| Crystal | Space group | System | Method | Remark | Result |
|---|---|---|---|---|---|
| Cd4As2S | P3m1 | - | r2SCAN | - | density of states N(E) averaged over approximately E_F ± 0.2 eV 0.063 states/eV per atom |
| MoAl5(10-10) surface | P6_322, #182 | film 12.7 angstroms in thickness | optB88-vdW | - | density of states N(E) averaged over approximately E_F ± 0.2 eV 0.333 states/eV per atom |
| Pt2Pd4GeSi2(110) surface | Amm2, #38 | film 5.2 angstroms in thickness | PBE | - | density of states N(E) averaged over approximately E_F ± 0.2 eV 0.458 states/eV per atom |
| D022-TiGa3 | I4/mmm | (100) surface, 9.5 Å film | PBE | - | density of states N(E) averaged over approximately E_F ± 0.2 eV 0.733 states/eV per atom |
| vacancy-ordered double perovskite Rb2WCl6(111) surface | - | film 5.7 angstroms in thickness | PBEsol | - | density of states N(E) averaged over approximately E_F ± 0.2 eV 1.306 states/eV per atom |
| TiCrSb2 | - | film, in (10-10) orientation,, slab thickness of about 14 Å | PBEsol | - | density of states N(E) averaged over approximately E_F ± 0.2 eV 0.577 states/eV per atom; electron spin polarization in an energy window around E_F 2.84 %; largest single-site spin moment (m_max) 2.795 Bohr magnetons |
| iron(111) surface | Fm-3m, #225 | film 15.7 angstroms in thickness | LDA | doubtful | density of states N(E) averaged over approximately E_F ± 0.2 eV 1.757 states/eV per atom |
| lanthanum diantimonide(110) surface | Cmce, #64 | film 4.4 angstroms in thickness | WC | - | density of states N(E) averaged over approximately E_F ± 0.2 eV 0.269 states/eV per atom |
| lithium-intercalated graphite (LiC6) | - | - | PBE+D3 | - | density of states N(E) averaged over approximately E_F ± 0.2 eV 0.158 states/eV per atom |
| copper gallium telluride(11-20) surface | R-3m, #166 | film 6.0 angstroms in thickness | PBEsol | - | density of states N(E) averaged over approximately E_F ± 0.2 eV 0.761 states/eV per atom |
| Pt3S2Se4(010) surface | Cm, #8 | film 7.4 angstroms in thickness | LDA | - | density of states N(E) averaged over approximately E_F ± 0.2 eV 0.518 states/eV per atom |
| Pt2Mo-type VNi2 | - | - | PW91 | - | density of states N(E) averaged over approximately E_F ± 0.2 eV 0.901 states/eV per atom; Fermi velocity averaged over the Fermi surface 3.338 10⁵ m/s |
| B19 TiPt(001) surface | Pmma, #51 | film 19.3 angstroms in thickness | PBE | - | density of states N(E) averaged over approximately E_F ± 0.2 eV 0.998 states/eV per atom |
| HfZr2N3(100) surface | C2/m, #12 | film 6.9 angstroms in thickness | PBEsol | - | density of states N(E) averaged over approximately E_F ± 0.2 eV 0.318 states/eV per atom |
| ZrTiSi2(100) surface | Pmn2_1, #31 | film 7.4 angstroms in thickness | PW91 | - | density of states N(E) averaged over approximately E_F ± 0.2 eV 0.604 states/eV per atom |
| ZrTi4N5(001) surface | Immm, #71 | film 7.6 angstroms in thickness | PBEsol | - | density of states N(E) averaged over approximately E_F ± 0.2 eV 0.535 states/eV per atom |